Relaxed structures from a DFT study of the reaction MoF6 → MoF5* + F* (dissociative adsorption) on bare Ta(110)

They can include metastable forms and reference structures, such as a clean host or a free molecule. Learned potentials proposed many of the starting structures, and made any amorphous part.

A slab (F6MoTa64), relaxed in r2SCAN+rVV10 with the first 32 atoms held:
71
Lattice="11.4097 0 0 -3.8032 10.7572 0 0 0 27.5" pbc="T T F"
Ta 0.951 1.345 6
Ta 3.803 1.345 6
Ta 6.656 1.345 6
Ta 9.508 1.345 6
Ta 0 4.034 6
Ta 2.852 4.034 6
Ta 5.705 4.034 6
Ta 8.557 4.034 6
Ta -0.951 6.723 6
Ta 1.902 6.723 6
Ta 4.754 6.723 6
Ta 7.606 6.723 6
Ta -1.902 9.412 6
Ta 0.951 9.412 6
Ta 3.803 9.412 6
Ta 6.656 9.412 6
Ta 0 0 8.329
Ta 2.852 0 8.329
Ta 5.705 0 8.329
Ta 8.557 0 8.329
Ta -0.951 2.689 8.329
Ta 1.902 2.689 8.329
Ta 4.754 2.689 8.329
Ta 7.606 2.689 8.329
Ta -1.902 5.379 8.329
Ta 0.951 5.379 8.329
Ta 3.803 5.379 8.329
Ta 6.656 5.379 8.329
Ta -2.852 8.068 8.329
Ta 0 8.068 8.329
Ta 2.852 8.068 8.329
Ta 5.705 8.068 8.329
Ta 0.93 1.338 10.616
Ta 3.812 1.333 10.631
Ta 6.661 1.349 10.625
Ta 9.494 1.349 10.635
Ta -0.014 4.04 10.629
Ta -0.93 6.713 10.629
Ta -1.88 9.394 10.64
Ta 6.66 9.413 10.646
Ta 2.841 4.023 10.652
Ta 5.702 4.046 10.679
Ta 8.547 4.039 10.666
Ta 1.931 6.723 10.676
Ta 4.779 6.73 10.662
Ta 7.62 6.717 10.661
Ta 0.974 9.401 10.674
Ta 3.815 9.4 10.672
Ta 2.809 0.044 12.816
Ta 8.5 0.027 12.829
Ta 4.78 2.617 12.837
Ta 0.982 5.388 12.82
Ta 0.002 0.032 12.928
Ta 5.725 0.033 12.92
Ta 1.809 2.639 12.853
Ta 7.61 2.657 12.889
Ta 10.445 2.676 12.882
Ta -1.822 5.363 12.889
Ta -2.705 7.988 12.87
Ta 0.011 8.027 12.921
Ta 3.842 5.323 12.951
Ta 5.797 8.092 12.963
Ta 6.731 5.375 13.178
Ta 3.003 7.995 13.281
F 7.388 9.093 14.231
F 1.312 9.18 14.254
F 3.817 5.057 15.02
Mo 4.936 6.768 15.048
F 6.513 5.474 15.231
F 3.163 7.748 15.318
F 5.855 8.098 16.025
